We ran DFT-LDA on polar orthorhombic (Pca21) ZrO2 with Er on 6.25% of the cation sites and compensating vacancies on 1.56% of the O sites ((111) film at +2% biaxial strain, one quasi-random Zr30Er2O63 cell, single domain, axis 1 the long one and 3 along the polarization as counted from fluorite) (remark: not checked against measurements) and found that its piezoelectric constant d33,f of a clamped film (along its normal) is 2.05 pm/V. When polar orthorhombic (Pca21) ZrO2 with La on 6.25% of the cation sites and compensating vacancies on 1.56% of the O sites ((111) film at 0% biaxial strain, one quasi-random Zr30La2O63 cell, single domain, axis 1 the long one and 3 along the polarization as counted from fluorite) is calculated with r2SCAN meta-GGA (remark: not checked against measurements), the piezoelectric constant d33,f of a clamped film (along its normal) is -3.88 pm/V. We ran r2SCAN+rVV10 on the polar Pca2₁ phase of Hf₀.₅Zr₀.₅O₂ with 3.12 cat.% Ba and compensating vacancies on 1.56% of O sites ((001)-oriented film, ε = -3% (biaxial), one Zr₁₆Hf₁₅BaO₆₃ special quasirandom structure, monodomain, x1 along the long cell axis, x3 along P referenced to fluorite) (remark: not checked against measurements; functionals disagree widely) and found that its piezoelectric constant d33,f of a clamped film (along its normal) is -1.75 pm/V. We ran DFT (PBEsol) on Zr-substituted wurtzite Al₀.₇₅Sc₀.₂₅N (cation-site fraction 6.25%) with compensating cation vacancies (cation-site fraction 2.08%) ((0001) thin film under -1% biaxial strain, one quasirandom Al₃₂Sc₁₂Zr₃N₄₈ supercell, monodomain state) (remark: the same calculation in r2SCAN+rVV10 missed its lab check) and found that its piezoelectric constant d33,f of a clamped film (along its normal) is 12.93 pm/V. We ran r2SCAN+rVV10 on wurtzite AlN with Mg on 16.7% of the cation sites and Ti on 16.7% of the cation sites ((0001) film at +2% biaxial strain, one quasi-random Al32Mg8Ti8N48 cell, single domain) (remark: this method missed its lab check) and found that its piezoelectric constant d33,f of a clamped film (along its normal) is 13.65 pm/V. We ran DFT (PBEsol) on substoichiometric polar Pca2_1 HfO₂ with uncompensated oxygen vacancies occupying 1.56% of the O sublattice (-2% biaxially strained single-domain (111) film, Hf₃₂O₆₃ cell, axes 1 and 3 along the long axis and the fluorite-referenced polarization, respectively) (remark: not checked against measurements) and found that its piezoelectric constant d33,f of a clamped film (along its normal) is -2.38 pm/V. When wurtzite ZnO with Ca on 25% of the cation sites ((0001) film at +1% biaxial strain, one quasi-random Zn36Ca12O48 cell, single domain) is calculated with DFT (PBEsol) (remark: the same calculation in r2SCAN+rVV10 missed its lab check), the piezoelectric constant d33,f of a clamped film (along its normal) is 14.95 pm/V. We ran r2SCAN meta-GGA on wurtzite ZnO with Cd on 25% of the cation sites ((0001) film at +1% biaxial strain, one quasi-random Zn36Cd12O48 cell, single domain) (remark: the same calculation in r2SCAN+rVV10 missed its lab check) and found that its piezoelectric constant d33,f of a clamped film (along its normal) is 9.34 pm/V. We ran DFT-LDA on Si-doped, O-deficient polar orthorhombic Pca2_1 Hf₀.₅Zr₀.₅O₂ with Si on 6.25% of cation sites and uncompensated vacancies on 3.12% of O sites (zero stress, single Hf₁₅Zr₁₅Si₂O₆₂ SQS, single domain, axis 1 ∥ long axis, axis 3 ∥ P (fluorite reference)) (remark: not checked against measurements; functionals disagree widely) and found that its piezoelectric constant d33,f of a clamped film (along c) is -3.66 pm/V. When w-AlN:Lu with Lu at 8.33% of cation sites ((0001) thin film under +2% biaxial strain, one quasirandom Al₄₄Lu₄N₄₈ supercell, monodomain state) is calculated with DFT-LDA (remark: the same calculation in r2SCAN+rVV10 missed its lab check), the piezoelectric constant d33,f of a clamped film (along its normal) is 8.92 pm/V. We ran r2SCAN meta-GGA on the polar Pca2₁ phase of Hf₀.₅Zr₀.₅O₂ with 6.25 cat.% Er and compensating vacancies on 1.56% of O sites ((001)-oriented film, ε = +2% (biaxial), one Hf₁₅Zr₁₅Er₂O₆₃ special quasirandom structure, monodomain, x1 along the long cell axis, x3 along P referenced to fluorite) (remark: not checked against measurements) and found that its piezoelectric constant d33,f of a clamped film (along its normal) is -5.55 pm/V. We ran DFT-LDA on wurtzite Al0.75Sc0.25N with Ga on 16.7% of the cation sites ((0001) film at -1% biaxial strain, one quasi-random Al28Sc12Ga8N48 cell, single domain) (remark: the same calculation in r2SCAN+rVV10 missed its lab check) and found that its piezoelectric constant d33,f of a clamped film (along its normal) is 6.88 pm/V. We ran DFT-LDA on Pca2₁ Hf₀.₅Zr₀.₅O₂ with 6.25% Ti on the cation sites ((001)-oriented film, ε = -1% (biaxial), one Hf₁₅Zr₁₅Ti₂O₆₄ special quasirandom structure, monodomain, x1 along the long cell axis, x3 along P referenced to fluorite) (remark: not checked against measurements) and found that its piezoelectric constant d33,f of a clamped film (along its normal) is -3.32 pm/V. When the polar Pca2₁ phase of Hf₀.₅Zr₀.₅O₂ with 9.38 cat.% Ca and compensating vacancies on 4.69% of O sites (zero stress, single Zr₁₅Hf₁₄Ca₃O₆₁ SQS, single domain, axis 1 ∥ long axis, axis 3 ∥ P (fluorite reference)) is calculated with r2SCAN meta-GGA (remark: not checked against measurements; the polar phase is strongly distorted; a more distorted form of the stress-free polar phase is lower), the piezoelectric constant d33,f of a clamped film (along c) is -2.08 pm/V. We ran HSE06 hybrid DFT on the polar Pca2₁ phase of HfO₂ with 9.38 cat.% Sr and compensating vacancies on 4.69% of O sites (zero stress, single Hf₂₉Sr₃O₆₁ SQS, single domain, axis 1 ∥ long axis, axis 3 ∥ P (fluorite reference)) (remark: not checked against measurements; the polar phase is strongly distorted; functionals disagree widely) and found that its piezoelectric constant d33,f of a clamped film (along c) is -60.09 pm/V. We ran r2SCAN meta-GGA on wz-GaN:Ca,Hf with 16.7% Ca and 16.7% Hf as percentages of all cation sites ((0001) thin film under 0% biaxial strain, one quasirandom Ga₃₂Ca₈Hf₈N₄₈ supercell, monodomain state) (remark: the same calculation in r2SCAN+rVV10 missed its lab check) and found that its piezoelectric constant d33,f of a clamped film (along its normal) is 5.86 pm/V. We ran r2SCAN+rVV10 on the polar Pca2₁ phase of HfO₂ with 12.5 cat.% Sc and compensating vacancies on 3.12% of O sites ((111)-oriented film, ε = +2% (biaxial), one Hf₂₈Sc₄O₆₂ special quasirandom structure, monodomain, x1 along the long cell axis, x3 along P referenced to fluorite) (remark: not checked against measurements) and found that its piezoelectric constant d33,f of a clamped film (along its normal) is 0.47 pm/V. When Pca2₁ HfO₂ with Y on 6.25% and Nb on 6.25% of the cation sites ((001)-oriented film, ε = 0% (biaxial), one Hf₂₈Y₂Nb₂O₆₄ special quasirandom structure, monodomain, x1 along the long cell axis, x3 along P referenced to fluorite) is calculated with r2SCAN+rVV10 (remark: not checked against measurements), the piezoelectric constant d33,f of a clamped film (along its normal) is -3.72 pm/V. When wz-GaN:Zn,Ti with 16.7% Zn and 16.7% Ti as percentages of all cation sites ((0001) thin film under +2% biaxial strain, one quasirandom Ga₃₂Zn₈Ti₈N₄₈ supercell, monodomain state) is calculated with DFT (PBEsol) (remark: the same calculation in r2SCAN+rVV10 missed its lab check), the piezoelectric constant d33,f of a clamped film (along its normal) is 5.35 pm/V. We ran r2SCAN meta-GGA on polar orthorhombic (Pca21) ZrO2 with Mg on 6.25% of the cation sites and compensating vacancies on 3.12% of the O sites ((001) film at 0% biaxial strain, one quasi-random Zr30Mg2O62 cell, single domain, axis 1 the long one and 3 along the polarization as counted from fluorite) (remark: not checked against measurements) and found that its piezoelectric constant d33,f of a clamped film (along its normal) is -0.12 pm/V. When Pca2₁ ZrO₂ with 25% Sn on the cation sites (zero stress, single Zr₂₄Sn₈O₆₄ SQS, single domain, axis 1 ∥ long axis, axis 3 ∥ P (fluorite reference)) is calculated with r2SCAN+rVV10 (remark: not checked against measurements), the piezoelectric constant d33,f of a clamped film (along c) is -9.59 pm/V. When the polar Pca2₁ phase of HfO₂ with 3.12 cat.% Ca and compensating vacancies on 1.56% of O sites ((001)-oriented film, ε = +1% (biaxial), one Hf₃₁CaO₆₃ special quasirandom structure, monodomain, x1 along the long cell axis, x3 along P referenced to fluorite) is calculated with r2SCAN+rVV10 (remark: not checked against measurements), the piezoelectric constant d33,f of a clamped film (along its normal) is -4.19 pm/V. When w-GaN:Y with Y at 8.33% of cation sites ((0001) thin film under -2% biaxial strain, one quasirandom Ga₄₄Y₄N₄₈ supercell, monodomain state) is calculated with DFT-LDA (remark: the same calculation in r2SCAN+rVV10 missed its lab check), the piezoelectric constant d33,f of a clamped film (along its normal) is 2.17 pm/V. When polar orthorhombic (Pca21) Hf0.5Zr0.5O2 with Sc on 12.5% of the cation sites and compensating vacancies on 3.12% of the O sites ((111) film at -2% biaxial strain, one quasi-random Hf14Zr14Sc4O62 cell, single domain, axis 1 the long one and 3 along the polarization as counted from fluorite) is calculated with DFT (PBEsol) (remark: not checked against measurements; the polar phase is strongly distorted; functionals disagree widely), the piezoelectric constant d33,f of a clamped film (along its normal) is -2.62 pm/V.